[DFT-LDA] Ca₃VN₃ in No. 63, Cd dopant on a vanadium site (Cd_V), 1 in 4: total spin moment m_s of the cell = 1 μ_B, largest on-site spin moment = 0.543 μ_B
[r²SCAN+D3(BJ)-ATM] Cu3Au-type PdCu₃, Ru dopant on a Cu site (Ru_Cu), 1 in 24 (remark: doubtful): total spin moment m_s of the cell = 2.622 μ_B
[GAM] MgCd₂Se₃ in No. 1, Bi dopant on a Se site (Bi_Se) (site 1 of 6), 1 in 12 (remark: doubtful: the moment doesn't fit the electron count, so bands are partly filled on this k-mesh): total spin moment m_s of the cell = 0.776 μ_B, largest on-site spin moment = 0.244 μ_B
[r²SCAN+rVV10] chalcopyrite ZnGeAs₂ in No. 122, Cl dopant on an As site (Cl_As), 1 in 16: total spin moment m_s of the cell = 1.926 μ_B, largest on-site spin moment = 0.244 μ_B
[DFT (PBEsol)] Ba₂VN₃ in No. 63, C dopant on a N site (C_N) (6-fold site), 1 in 18: total spin moment m_s of the cell = 1 μ_B, largest on-site spin moment = 0.288 μ_B
[DFT (r2SCAN)] Cd6SSe2Te3 in C222, Sb substituting for Se, 1 in 4 (remark: doubtful): total spin moment m_s of the cell = 0.184 μ_B, largest on-site spin moment = 0.059 μ_B
[r²SCAN50] Cu₃VSe₂Te₂ in No. 35, neutral vanadium antisite on the Te site, 32-atom cell: total spin moment m_s of the cell = 5 μ_B, largest on-site spin moment = 2.961 μ_B
[DFT (r2SCAN)] ecandrewsite (ZnTiO₃), Si dopant on a Zn site (Si_Zn), 1 in 8: total spin moment m_s of the cell = 2 μ_B, largest on-site spin moment = 0.322 μ_B
[HSEsol] Eu2PI in R-3m, neutral Eu vacancy, 28-atom cell: total spin moment m_s of the cell = 89 μ_B, largest on-site spin moment = 6.902 μ_B
[HSE06+D3(BJ)] ZrMo₃S₅Te₃ in No. 156, neutral native S interstitial (Sᵢ), 36-atom cell (remark: doubtful): total spin moment m_s of the cell = 2.014 μ_B
[DFT-LDA] orthorhombic GeS, vanadium dopant on a Ge site, 1 in 16: total spin moment m_s of the cell = 3 μ_B, largest on-site spin moment = 2.514 μ_B
[DFT (r2SCAN)] Rb₅RhSeO₂ in No. 123, neutral Se-site vacancy (V_Se), 36-atom cell: total spin moment m_s of the cell = 8.001 μ_B, largest on-site spin moment = 1.394 μ_B
[r²SCAN+D4] Ga2SeS, As substituting for S in a sheet, 1 in 8: total spin moment m_s of the cell = 1 μ_B, largest on-site spin moment = 0.283 μ_B
[DFT (PBEsol)] Ruddlesden–Popper Sr₄Ti₃O₁₀, Br dopant on an O site (Br_O) (site 1 of 4), 5% Br (remark: doubtful: the moment doesn't fit the electron count, so bands are partly filled on this k-mesh): total spin moment m_s of the cell = 0.721 μ_B, largest on-site spin moment = 0.100 μ_B
[r²SCAN+D3(BJ)] Hf₃SiO₈ in No. 215, Sb dopant on a Si site (Sb_Si), 1 in 4: total spin moment m_s of the cell = 1 μ_B, largest on-site spin moment = 0.204 μ_B
[DFT (r2SCAN)] Ba₂CuSi₂O₇ in No. 113, S dopant on an O site (S_O) (site 1 of 3), 1 in 28: total spin moment m_s of the cell = 4 μ_B, largest on-site spin moment = 0.691 μ_B
[hybrid DFT (HSE06)] Ga₃Al₂BAs₆ in No. 156, neutral As-site vacancy (V_As) (site 2 of 6), 48-atom cell: total spin moment m_s of the cell = 1 μ_B, largest on-site spin moment = 0.055 μ_B
[DFT (r2SCAN)] M-type LuTaO₄, Fe dopant on a Ta site (Fe_Ta), 1 in 4: total spin moment m_s of the cell = 3 μ_B, largest on-site spin moment = 2.399 μ_B
[DFT (r2SCAN)] CdCN₂ in No. 166, Mn dopant on a Cd site (Mn_Cd), 12.5% Mn: total spin moment m_s of the cell = 5 μ_B, largest on-site spin moment = 4.421 μ_B
[DFT (PBEsol)] Y₂MnS₄ in No. 141, La dopant on an Y site (La_Y), 1 in 8: total spin moment m_s of the cell = 20 μ_B, largest on-site spin moment = 4.199 μ_B
[r²SCAN+D3(BJ)] Ba₅Bi₂O₂ in No. 123, Se dopant on a Bi site (Se_Bi) (12-fold site), 1 in 8 (remark: doubtful: the moment doesn't fit the electron count, so bands are partly filled on this k-mesh): total spin moment m_s of the cell = 0.750 μ_B, largest on-site spin moment = 0.021 μ_B
[PBEsol+SOC] SO3 in P21/c, P substituting for O (site 2 of 3), 1 in 24: total spin moment m_s of the cell = 1.001 μ_B, largest on-site spin moment = 0.390 μ_B, max. abs. orbital moment on a single atom = 0.002 μ_B
[optB86b-vdW] L12 FePd₃, Mo dopant on a Fe site (Mo_Fe), 1 in 8 (remark: doubtful): total spin moment m_s of the cell = 30.7 μ_B
[DFT-LDA] In4Sn3O12 in P1, Hg substituting for In (site 3 of 4), 1 in 8: total spin moment m_s of the cell = 1 μ_B, largest on-site spin moment = 0.210 μ_B